Computed values

[r²SCAN] Hf2TiCS2 (space group R3m): V/N = 14.9 Å^3/atom